First-principles data

* substitutional In on the Rh site 0.5 Å below the Si-terminated (011) surface of MnP-type RhSi, indium atom shifts off its nominal site on relaxing, crystal axes b < a < c: BEEF-vdW on rescaled rev-vdW-DF2 geometries (remark: the same calculation in rev-vdW-DF2 missed its lab check on pure metals) E_subst for In replacing Rh, with μ(In) = E(InH3, gas) − (3/2)E(H2, gas) and μ(Rh) = E(solid Rh) per atom -0.62 eV
* c-Si, complex formed by zinc at a substitutional site and an interstitial hydrogen atom, charge 0, spin 1/2, about C1 symmetry, nucleus: Si with 4 Si at 2.36 to 2.37 Å, 3.76 Å from the atom with the most spin: r2SCAN on HSE06 geometries (remark: probably depends on the cell's size; the isotropic part lacks core polarization) ²⁹Si isotropic hyperfine coupling constant -11.5 MHz, A_dip(²⁹Si) (A∥ = A_iso + 2A_dip) -4.00 MHz
* amorphous In-Ga-Zn oxide (In:Ga:Zn = 1:1:4), Zn atom (bonded to 4 O at 1.98 to 2.05 Å), defect-free, quenched sample 4: r2SCAN with semicore states (remark: such values missed their lab check; a learned potential made the glass) ⁶⁷Zn C_Q 20.4 MHz
* rutile (TiO2), oxygen–titanium divacancy, charge -1, spin 1/2, about C1 symmetry, nucleus: O with 2 Ti at 1.75 to 1.86 Å, 2.77 Å from the atom with the most spin: PBEsol on HSE06 geometries (remark: this charge is never the stable one) ¹⁷O hyperfine coupling (A_xx + A_yy + A_zz)/3 -3.74 MHz, ¹⁷O dipolar hyperfine coupling T (A∥ = a_iso + 2T) -5.21 MHz, quadrupolar coupling constant χ of oxygen-17 -0.85 MHz, ∫(ρ↑ − ρ↓) dV over the atom's Voronoi cell 0.034 electrons